[rev-vdW-DF2] *CH2CH + *O → *C2H2 + *OH on Rh(211) (remark: this method missed its lab check): activation energy Ea (reference: reactants adsorbed separately) = 1.13 eV
[rev-vdW-DF2] *CH3 + *O → *CH2 + *OH on Cu(111) (remark: this method missed its lab check): activation energy Ea (reference: reactants adsorbed separately) = 1.13 eV
[r²SCAN+rVV10//rev-vdW-DF2] reaction SiF* + H* → HF* + Si* on Si-terminated MnP-type RhSi(011) (axes b < a < c) (remark: the same calculation in rev-vdW-DF2 missed its lab check): activation energy Ea (reference: reactants adsorbed separately) = 2.03 eV
[r²SCAN+rVV10//rev-vdW-DF2] MoO(NH)Cl3_ads + H_ads → MoO(NH)Cl2_ads + HCl_ads on Mo2N(001) (β phase, Mo/N-terminated) (remark: the same calculation in rev-vdW-DF2 missed its lab check; a much lower path may exist; only an estimate, as no saddle converged): activation energy Ea (reference: reactants adsorbed separately) = 1.88 eV
[rev-vdW-DF2] the reaction (CH3)2NNH2* + O* → CH3N(CH2)NH2* + OH* on Ru(0001) (remark: this method missed its lab check): activation energy Ea (reference: reactants adsorbed separately) = 1.38 eV
[RPBE//rev-vdW-DF2] *Mo(CH2CHCHCH2)2 + *O → *Mo(CH2CHCHCH2)(CH2CHCCH2) + *OH on Mo(110) (remark: the barrier may be far too high, as the path may not begin at the reactant's lowest pose): activation energy Ea (reference: reactants adsorbed separately) = 1.53 eV
[r²SCAN+rVV10//rev-vdW-DF2] elementary step ScBr3* + AlCl2* → AlBrCl2* + ScBr2* on Al/Sc-terminated Al3Sc(111) (remark: the same calculation in rev-vdW-DF2 missed its lab check; the barrier may be too low, as DFT didn't follow the whole path; the top lies below the separated reactants or products): activation energy Ea (reference: reactants adsorbed separately) = 0.57 eV
[RPBE//rev-vdW-DF2] H2* + F* → HF* + H* on the aluminum-terminated (110) surface of Al3Ta: activation energy Ea (reference: reactants adsorbed separately) = 1.46 eV
[r²SCAN+rVV10//rev-vdW-DF2] *CCHCHO + *O → *CCHCO + *OH on Co(0001) (remark: the same calculation in rev-vdW-DF2 missed its lab check): activation energy Ea (reference: reactants adsorbed separately) = 1.20 eV
[optB88-vdW//rev-vdW-DF2] MoF6* + H* → MoF5* + HF* on the Si-terminated (10-11) surface of hexagonal MoSi2 (remark: the same calculation in rev-vdW-DF2 missed its lab check; the surface itself rearranges; only an estimate, as no saddle converged): activation energy Ea (reference: reactants adsorbed separately) = 1.52 eV
[rev-vdW-DF2] reaction of adsorbed NH2 with adsorbed O to form adsorbed NH and adsorbed OH on the Al-terminated (001) surface of θ-phase CuAl2 (remark: this method missed its lab check; the saddle has no imaginary mode on a rigid slab): activation energy Ea (reference: reactants adsorbed separately) = 1.30 eV
[rev-vdW-DF2] reaction Me-amd* + O* → CH3NC(CH3)NCH2* + OH* on Ni(111), Me-amd: N,N'-dimethylacetamidinate (remark: this method missed its lab check): activation energy Ea (reference: reactants adsorbed separately) = 1.16 eV
[optB88-vdW//rev-vdW-DF2] formation of Ni(TMEDA)Cl* and AlH(CH3)2Cl* from Ni(TMEDA)Cl2* and AlH(CH3)2* over Al/Ni-terminated NiAl(110), tmeda: tetramethylethylenediamine (remark: the same calculation in rev-vdW-DF2 missed its lab check; only an estimate, as no saddle converged; further bonds break past the saddle): activation energy Ea (reference: reactants adsorbed separately) = 0.34 eV
[r²SCAN+rVV10//rev-vdW-DF2] reaction Ni(iPr-amd)2* + H* → Ni(iPr-amd)* + HiPr-amd* on Ni/Si-terminated NiSi(111), HiPr-amd: N,N'-diisopropylacetamidine, iPr-amd: N,N'-diisopropylacetamidinate (remark: the same calculation in rev-vdW-DF2 missed its lab check; the path may rise further; the barrier may be far too high, as the path may not begin at the reactant's lowest pose; only an estimate, as no saddle converged): activation energy Ea (reference: reactants adsorbed separately) = 1.72 eV
[rev-vdW-DF2] elementary step TiBr2* + H* → TiBr* + HBr* on C49-phase TiSi2(021) with Si termination (axis order a < c < b) (remark: this method missed its lab check): activation energy Ea (reference: reactants adsorbed separately) = 1.54 eV
[rev-vdW-DF2] reaction TiCpCl2* + AlH(CH3)2Cl* → TiHCpCl2* + Al(CH3)2Cl* on Al-terminated Al3Ti(110) (remark: this method missed its lab check; a much lower path may exist): activation energy Ea (reference: reactants adsorbed separately) = 1.16 eV